DFT results

Q: What does LDA give for MgAl2O4 spinel in Fd-3m (remark: doubtful: it includes the strain energy of another functional's geometry)?
A: The formation energy is -3.43 eV atom⁻¹.
Experiment gives it a formation enthalpy of -2299.9 kJ/mol (spinel).

Q: What does r2SCAN give for titanium arsenide in P-6m2 (-3% biaxial strain in the (0001) plane)?
A: The D(E) averaged from about 0.2 eV below to about 0.2 eV above E<sub>F</sub> is 0.313 states/eV per atom, the Fermi velocity averaged over the Fermi surface is 3.949 10⁵ m/s, the DOS spin polarization near E<sub>F</sub> is 8.46 %, the largest atomic spin magnetic moment is 0.657 Bohr magnetons, the strain energy is 19.19 meV/atom and the mean in-plane stress σ<sub>∥</sub> (positive = tensile) is -6.103 GPa.

Q: What does HSE12s give for Ti<sub>2</sub>CuSn in P4/mmm?
A: The lowest q = 0 optical phonon frequency ν<sub>opt</sub> (minus sign if imaginary) is 109.3 cm^-1.

Q: What does optB88-vdW give for tin disulfide in R-3m (+1.5% uniaxial strain along [1-100])?
A: The strain energy is 1.649 meV/atom and the tension-positive uniaxial stress is 1.508 GPa.